Within r2SCAN, a Ba2Au6AgZn(010) slab in C2/m, no. 12 (film 13.8 angstroms in thickness) is found to have a WF of 3.9 eV.

A neutral Ti monovacancy (V_Ti) (next to 10 Ge) in Ti4GaGe7 in C2, no. 5 (48 atoms per supercell, pure elements as reference) was studied in GAM (remark: doubtful: it includes the strain energy of another functional's geometry), where its E_f equals 2.9 eV.

a disodium cyanamide(100) slab in C2/m, no. 12 (film 11.8 angstroms in thickness) was studied in HSE06, where its calculated minimum direct energy gap equals 3.627 eV.

Within r²SCAN+D3(BJ), a LaC8(10-11) slab in P6/mmm, no. 191 (film 6.3 angstroms in thickness) is found to have a surface formation energy of 1.5 J/m2.

A neutral Pb-on-In antisite in a sheet of In2PbF4 (28-atom cell) was studied in r2SCAN (remark: doubtful), where its calculated widest gap in the density of states around EF equals 2.106 eV.

Within r2SCAN, a C dopant on a Ga site (C_Ga) (5-fold site) in Ga2GeO5 in Pnnm, no. 58 (sublattice concentration 1/8) (remark: doubtful: a label or description may not fit the structure that was computed) is found to have a mean distance between the dopant and its 5 nearest neighbours of 1.662 angstrom.

Within LC-ωPBE, cubic double perovskite strontium aluminum niobate is found to have a calculated widest gap in the density of states around EF of 10.07 eV and a calculated gap between the highest occupied and lowest unoccupied levels of 10.07 eV.

Neutral antisite Se on the Pb sublattice (Se_Pb) (site 1 of 2) in Pb6Se5Te in C2/m, no. 12 (36 atoms per supercell, pure elements as reference) was studied in LAK (remark: doubtful: it includes the strain energy of another functional's geometry), where its E_f equals 2.4 eV.